Task: estimate the r2SCAN meta-GGA result for K$_2$TaBiO$_6$ [Fm$\bar{3}$m] (cell parameters taken from K$_2$TaNbO$_6$).
Answer: relative permittivity ε$_r$ (electronic contribution, averaged over directions) 4.708, long-wavelength index of refraction (isotropic average) 2.170 and refractive index difference n$_e$ − n$_o$ 0.000

Q: What does DFT (PBE) give for Cd$_2$ZnS$_2$Se [P3m1] (+2.4% strain applied along the [11$\bar{2}$0] axis) (remark: doubtful)?
A: The relative permittivity ε$_r$ (electronic contribution, averaged over directions) is 6.744 and the long-wavelength index of refraction (isotropic average) is 2.597.

Task: estimate the DFT (PBE) result for cubic ZnS.
Answer: relative permittivity ε$_r$ (electronic contribution, averaged over directions) 6.002, long-wavelength index of refraction (isotropic average) 2.450 and refractive index difference n$_e$ − n$_o$ 0.000
In experiments on it, the electronic permittivity is 5.2 (sphalerite) and the refractive index is 2.37 (zincblende, average index). In experiments on ZnS (wurtzite, P63mc), the size of the birefringence is 0.004 (single crystal, at 1400 nm).

Q: What does AM05 give for SrCaTi2O6 [I-42m] (-3.6% biaxial strain in the (001) plane)?
A: The relative permittivity ε$_r$ (electronic contribution, averaged over directions) is 6.392, the long-wavelength index of refraction (isotropic average) is 2.528 and the refractive index difference n$_e$ − n$_o$ is -0.059.

Q: What does DFT (PBEsol) give for GeTiO4 [Cmmm] (remark: doubtful)?
A: The relative permittivity ε$_r$ (electronic contribution, averaged over directions) is 6.080.

Q: What does DFT (PBE) give for rock-salt LiI (at 4 GPa)?
A: The relative permittivity ε$_r$ (electronic contribution, averaged over directions) is 4.557, the long-wavelength index of refraction (isotropic average) is 2.135 and the refractive index difference n$_e$ − n$_o$ is 0.000.
As measured, LiI (Fm-3m) at ambient pressure has an electronic permittivity of 3.8 and a refractive index of 1.96 (298 K, Eu-activated).

Q: What does DFT-LDA give for willemite-II Si$_3$N$_4$ (at 8 GPa)?
A: The relative permittivity ε$_r$ (electronic contribution, averaged over directions) is 4.645.
Experiment gives Si3N4 (phase not stated) at ambient pressure an electronic permittivity of 4.

Q: What does DFT (PBEsol) give for BaSe$_3$ [P$\bar{4}$2$_1$m] (ε = +3% along [100], all other strain components zero) (remark: doubtful)?
A: The relative permittivity ε$_r$ (electronic contribution, averaged over directions) is 9.188 and the long-wavelength index of refraction (isotropic average) is 3.031.

Task: estimate the DFT (PBEsol) result for Al$_2$Se$_3$ [R3] (remark: doubtful).
Answer: relative permittivity ε$_r$ (electronic contribution, averaged over directions) 6.561 and long-wavelength index of refraction (isotropic average) 2.562

Q: What does DFT (PBE) give for YSc$_2$InN$_4$ [I$\bar{4}$m2] ((001)-plane biaxial strain: +2%, cell clamped out of plane) (remark: doubtful)?
A: The relative permittivity ε$_r$ (electronic contribution, averaged over directions) is 10.69 and the long-wavelength index of refraction (isotropic average) is 3.269.

Task: estimate the DFT (PBEsol) result for wurtzite AgBr (remark: doubtful).
Answer: relative permittivity ε$_r$ (electronic contribution, averaged over directions) 4.876 and long-wavelength index of refraction (isotropic average) 2.208
As measured, AgBr (Fm-3m) has an electronic permittivity of 4.65 (optical dielectric constant) and a refractive index of 2.2 (at 10000 nm).

Q: What does DFT (PBEsol) give for ZnSiN$_2$ [P3m1] (remark: doubtful)?
A: The relative permittivity ε$_r$ (electronic contribution, averaged over directions) is 5.983.